r2SCAN gives an O atom (bonded to 3 In and 1 Ga; 2.92 Å from the defect) at an O vacancy (charge 0; the missing O was bonded to 3 In and 1 Ga; nearest metals Ga at 1.8 Å, In at 2.0 Å, In at 2.3 Å, In at 2.6 Å and Ga at 3.6 Å) in non-crystalline InGaZnO4 (remark: such values missed their lab check; a learned potential made the glass; it may ionize in a larger cell) a ¹⁷O quadrupolar coupling constant C_Q of -2.96 MHz and a quadrupolar asymmetry parameter η_Q of 0.67.